formula	symmetry	case	theory	remark	computed least direct gap by G0W0, before the exciton [eV]
KMg₂ScS₄ (potassium magnesium scandium sulfide)	P-3m1	gap: G0W0	G₀W₀@r²SCAN	-	4.50
BSO4F	R3	gap: G0W0	G₀W₀@r²SCAN	-	11.40
In2Sb(PF6)2Cl3	P1	gap: G0W0	G₀W₀@r²SCAN	-	6.87
(C2H6)(CH4)(HCl)2(PClF2)	P1	gap: G0W0	G₀W₀@r²SCAN	-	9.57
F4 Mo1 O1	P4/n	gap: G0W0	G₀W₀@r²SCAN	-	7.32
Ge1 O6 Ti2	I4₁/amd	gap: G0W0	G₀W₀@r²SCAN	-	4.41
melilite-type Ca₂Al₂GeO₇	-	gap: G0W0	G₀W₀@r²SCAN	-	7.02
MoO₃ (molybdenum oxide)	P4mm	gap: G0W0	G₀W₀@r²SCAN	-	1.87
Cs₂Na₃InO₄ (cesium sodium indium oxide)	P2₁/c	-	G₀W₀@r²SCAN	-	4.50
O8 Sn1 Te3	Ia-3	gap: G0W0	G₀W₀@r²SCAN	-	5.21
YTiTaO6	P3	gap: G0W0	G₀W₀@r²SCAN	-	5.63
HfTi₂O₆ (hafnium titanium oxide)	I4₁/amd	gap: G0W0	G₀W₀@r²SCAN	-	4.07
F6 In1 P1	R-3	gap: G0W0	G₀W₀@r²SCAN	-	8.56
Li1 O2 Sb1	P2₁/c	gap: G0W0	G₀W₀@r²SCAN	-	4.72
Mg₆NbO₈ (magnesium niobium oxide)	Cmme	gap: G0W0	G₀W₀@r²SCAN	-	2.38
Ba₃In₂O₆ (barium indium oxide)	I4/mmm	-	G₀W₀@r²SCAN	-	3.17
SrO₂ (strontium oxide)	P3₁21	gap: G0W0	G₀W₀@r²SCAN	-	6.65
PdRe₂O₈ (palladium rhenium oxide)	P-4	-	derived from G₀W₀@r²SCAN	-	3.60
(C₂H₆)(CH₄)(HCl)₂(PBrF₂)	P1	gap: G0W0	G₀W₀@r²SCAN	-	8.83
LiDy₂TaO₆ (lithium dysprosium tantalum oxide)	P2₁/c	gap: G0W0	G₀W₀@r²SCAN	4f levels left out	6.53
Sr₃In₂O₆ (strontium indium oxide)	I4/mmm	gap: G0W0	G₀W₀@r²SCAN	-	3.65
HfTi₃O₈ (hafnium titanium oxide)	Cm	gap: G0W0	G₀W₀@r²SCAN	-	4.47
BaPbV₂O₇ (barium lead vanadium oxide)	P2₁/c	gap: G0W0	G₀W₀@r²SCAN	-	5.09
monoclinic GaAlO₃	-	gap: G0W0	G₀W₀@r²SCAN	-	6.34
Sr9Y2O12	P-3m1	-	G₀W₀@r²SCAN	-	5.77
K2BaMo2O8	R3m	gap: G0W0	G₀W₀@r²SCAN	-	7.12
K11In(PO4)4	P1	-	G₀W₀@r²SCAN	-	6.78